monoclinic hafnium(IV) oxide in P21/c, no. 14, complex of Ca on the Hf site and Sc on the Hf site (CaHf–ScHf) by HSE06 (remark: the host may rearrange around Ca_Hf–Sc_Hf(0); the host may rearrange around Ca_Hf(0); the host may rearrange around Sc_Hf(+1)) → E_bind for Fermi level at the host's own trapped hole's level (positive = bound) 0.67 eV
monoclinic ZrO2 in P21/c, Ca on Zr's site next to Ga on Zr's site by PBE0 → E_bind for (Ca_Zr–Ga_Zr) (q = -3) from Ca_Zr (q = -2) + Ga_Zr (q = -1) (positive = bound) -0.06 eV